Simulation summary

La5As4Te (#12) | r2SCAN+rVV10 | plasma frequency ωp: 2.83 eV | r.m.s. Fermi speed: 6.23 ×10⁵ m/s | bulk resistivity × electron mean free path: 39.0 ×10⁻¹⁶ Ω m² | plasma frequency along the direction where it is lowest: 2.56 eV | Drude plasma energy (maximum over directions): 3.07 eV | ρ × λ (best axis): 34.0 ×10⁻¹⁶ Ω m²